InMoO4 [C2/c], 300 K / r²SCAN+U / median phonon group velocity (heat-carrying modes, κ_max direction) 2.3 km s⁻¹ / median heat-carrier lifetime in the most thermally conductive direction 6.1 ps
GaSe2 [P-1], 300 K / r²SCAN+rVV10 / median phonon group velocity (heat-carrying modes, κ_max direction) 1.5 km s⁻¹ / median heat-carrier lifetime in the most thermally conductive direction 10 ps
AgAl3As2Se2 [P-4m2], 300 K / DFT-r2SCAN / median velocity of phonons carrying heat along the worst-conducting direction 2.0 km s⁻¹ / τ_median of heat carriers along the axis of smallest κ 32 ps
CaGeSe2 [Pmn21], 300 K / r²SCAN+rVV10 / median velocity of phonons carrying heat along the worst-conducting direction 1.6 km s⁻¹ / τ_median of heat carriers along the axis of smallest κ 3.0 ps
SrSiO3 [Pna21], 600 K / DFT-r2SCAN / median phonon group velocity (heat-carrying modes, κ_max direction) 2.4 km s⁻¹ / median heat-carrier lifetime in the most thermally conductive direction 3.3 ps
SrGaAsO [P63mc], 300 K / DFT-r2SCAN / median phonon group velocity (heat-carrying modes, κ_max direction) 1.7 km s⁻¹ / median heat-carrier lifetime in the most thermally conductive direction 13 ps
CaB2S4 [Cccm], at 300 K / DFT-r2SCAN / median phonon group velocity (heat-carrying modes, κ_max direction) 3.6 km s⁻¹ / median heat-carrier lifetime in the most thermally conductive direction 4.6 ps
Sr2NF [R-3m], 300 K / DFT-r2SCAN / median phonon group velocity (heat-carrying modes, κ_max direction) 2.2 km s⁻¹ / median heat-carrier lifetime in the most thermally conductive direction 2.3 ps
CsH3P2O6 [P-1], 300 K / DFT-r2SCAN / median phonon group velocity (heat-carrying modes, κ_max direction) 1.3 km s⁻¹ / median heat-carrier lifetime in the most thermally conductive direction 2.3 ps
HfS2 [R-3m], 600 K / r²SCAN+rVV10 / median phonon group velocity (heat-carrying modes, κ_max direction) 2.7 km s⁻¹ / median heat-carrier lifetime in the most thermally conductive direction 8.2 ps
Ba4Bi2O [I4mm], 300 K / r²SCAN+rVV10 / median velocity of phonons carrying heat along the worst-conducting direction 1.1 km s⁻¹ / τ_median of heat carriers along the axis of smallest κ 20 ps
Ag2TiTeO6 [R3], 300 K / DFT-r2SCAN / median velocity of phonons carrying heat along the worst-conducting direction 2.4 km s⁻¹ / τ_median of heat carriers along the axis of smallest κ 5.0 ps
ZnZrNb2O8 [P2], at 300 K / DFT-r2SCAN / median phonon group velocity (heat-carrying modes, κ_max direction) 2.3 km s⁻¹ / median heat-carrier lifetime in the most thermally conductive direction 4.0 ps
GaSiPS [P3m1], 300 K / r²SCAN+rVV10 / median phonon group velocity (heat-carrying modes, κ_max direction) 2.7 km s⁻¹ / median heat-carrier lifetime in the most thermally conductive direction 52 ps
LaCrS3 [Pnma], 600 K / DFT-r2SCAN / median velocity of phonons carrying heat along the worst-conducting direction 2.0 km s⁻¹ / τ_median of heat carriers along the axis of smallest κ 6.9 ps
YAlSe3 [Cmc21], at 300 K / r²SCAN+rVV10 / median velocity of phonons carrying heat along the worst-conducting direction 1.0 km s⁻¹ / τ_median of heat carriers along the axis of smallest κ 58 ps